{"formula": "Al4N3P", "sg": "P-43m", "case": "under biaxial strain of +1.5% in the (001) plane", "xc": "DFT (PBEsol)", "volume [Å³/atom]": 13}
{"formula": "GePdNi2Si2", "sg": "P4mm", "xc": "hybrid DFT (HSE06)", "volume [Å³/atom]": 13}
{"formula": "Mo2W2Si7Ge", "sg": "I4mm", "xc": "HSEsol", "volume [Å³/atom]": 13}
{"formula": "Si2CGe", "sg": "P-4m2", "case": "at 10 GPa", "xc": "PET-MAD-S 1.6 (machine-learned potential)", "volume [Å³/atom]": 14}
{"formula": "Sc6As2PSe3", "sg": "C2/m", "case": "uniaxial [100] strain of +2.4%", "xc": "hybrid DFT (HSE06)", "volume [Å³/atom]": 20}
{"formula": "In2CdSc3La3Mg3", "sg": "Imm2", "xc": "hybrid DFT (HSE06)", "volume [Å³/atom]": 27}
{"formula": "IrRh2Si2", "sg": "C2/m", "xc": "MACE-MPA-0 (machine-learned potential)", "volume [Å³/atom]": 14}
{"formula": "intermetallic Y6Zn2AlIn3", "sg": "I4mm", "xc": "DFT (r2SCAN)", "volume [Å³/atom]": 25}
{"formula": "Cu2Ca2SiGe", "sg": "P-6m2", "xc": "DFT (PBEsol)", "volume [Å³/atom]": 20}
{"formula": "ordered InAs0.75P0.25", "sg": "Cm", "xc": "DFT (PBEsol)", "volume [Å³/atom]": 27}
{"formula": "CuGaW2O8", "sg": "C2/c", "xc": "DFT (PBEsol)", "volume [Å³/atom]": 11}
{"formula": "intermetallic Ba2SrLa3Ca6", "sg": "I4mm", "xc": "PET-OMat-S (machine-learned potential)", "volume [Å³/atom]": 45}
{"formula": "SrMg2Ti2O7", "sg": "Imm2", "xc": "AM05+U", "remark": "doubtful", "volume [Å³/atom]": 11}
{"formula": "CsRbCd2P2", "sg": "P4mm", "case": "-1.6% biaxial strain in the (001) plane", "xc": "rev-vdW-DF2", "volume [Å³/atom]": 29}
{"formula": "LiCuAl2S4", "sg": "I-4", "xc": "DFT (PBEsol)", "volume [Å³/atom]": 19}
{"formula": "Ge5C3", "sg": "Cm", "case": "under biaxial strain of +1% in the (001) plane", "xc": "DFT (LDA)", "volume [Å³/atom]": 14}
{"formula": "potassium rubidium thallium chloride (KRb2TlCl6)", "sg": "R-3", "xc": "hybrid DFT (HSE06)", "volume [Å³/atom]": 34}
{"formula": "ScIrNiIn", "sg": "F-43m", "xc": "DFT (LDA)", "volume [Å³/atom]": 15}
{"formula": "indium bismuth selenide (In2Bi2Se5)", "sg": "P-3m1", "case": "under biaxial strain of -3% in the (0001) plane", "xc": "rVV10", "volume [Å³/atom]": 28}
{"formula": "VSn2S3Se3", "sg": "P3m1", "case": "at a pressure of 1 GPa", "xc": "r²SCAN+rVV10", "volume [Å³/atom]": 22}
{"formula": "CuCl3", "sg": "C2/m", "case": "-2.4% uniaxial strain along [001]", "xc": "MACE-MPA-0+D3(BJ) (machine-learned potential)", "volume [Å³/atom]": 22}
{"formula": "GeSc2Te4", "sg": "R3m", "xc": "optB88-vdW", "volume [Å³/atom]": 30}
{"formula": "Ti3Al3Si2C4", "sg": "P-3m1", "xc": "hybrid DFT (HSE06)", "volume [Å³/atom]": 12}
{"formula": "Sc2Zr2Ag", "sg": "I4/mmm", "xc": "DFT (r2SCAN)", "volume [Å³/atom]": 22}